Computed values

Compound & Space group & Theory & Remark & Formation energy per atom [eV per atom] \\
\hline
Ga6N3PAs2 & P31m, No. 157 & MS-B86bl & doubtful: it includes the strain energy of another functional's geometry & -0.03 \\